Calculated properties

Task: estimate the HSE06 result for BaSi6N8O (space group #44) (-3.6% biaxial strain in the (001) plane, other dimensions held).
Answer: calculated minimum direct band gap 5.863 eV

Task: estimate the MACE-MPA-0 (machine-learned potential) result for NiInSn (space group #139) (remark: without LO-TO splitting).
Answer: highest phonon wavenumber at q = 0 (without LO–TO splitting) 167 1/cm

Q: What does HSE06 give for Sr2CN2F2 (space group P-3m1) (-1% uniaxial strain along [1-100])?
A: The cell volume per atom is 16.8 Å3/atom.

Task: estimate the HSEsol result for WNb2Mo3 (space group Cmmm).
Answer: average DOS within approximately ±0.2 eV of the Fermi level 0.420 states/eV per atom

Q: What does r²SCAN give for L12 triiron aluminide (space group #221)?
A: The volumetric mass density is 6.680 g/cm^3, the average nearest-neighbor distance ⟨dNN⟩ is 2.576 Å and the average bond length from Al to its 12 closest atoms is 2.576 Å.
In the lab, Fe3Al (DO3, Fm-3m) shows a density of 6720 kg/m³ (nominal Fe3Al, alloy listed with about 2.5 wt% Cr and 1 wt% Nb).

Task: estimate the PBEsol result for KBiS2 (potassium bismuth sulfide) (space group #160) (at 3 GPa).
Answer: static dielectric constant κ 27.2

Task: estimate the LDA result for chalcopyrite cadmium germanium arsenide (+3% uniaxial strain along [110]).
Answer: E_strain 5.375 meV/atom and uniaxial stress (+ tensile, − compressive) 2.318 GPa

Q: What does MACE-MPA-0 (machine-learned potential) give for KNaLiP (space group #160)?
A: The cell volume per atom is 26.6 Å3/atom.

Q: What does optB88-vdW give for Cd4S3Se (space group #8)?
A: The calculated band-gap energy is 0.81 eV.

Task: estimate the HSE12 result for Sn7Ge3PbSi (space group P3m1).
Answer: cell volume per atom 30.8 Å3/atom

Q: What does SevenNet-0 (machine-learned potential) give for titanite-type CaGe2O5 (space group #15) (+2% biaxial strain in the (001) plane)?
A: The E_strain is 6.472 meV/atom and the average in-plane stress (tensile positive) is 4.255 GPa.

Q: What does HSE06 give for SrMg2Bi2 (space group #139) (+2% biaxial strain in the (001) plane, other dimensions held) (remark: without LO-TO splitting)?
A: The highest phonon wavenumber at q = 0 (without LO–TO splitting) is 241 1/cm.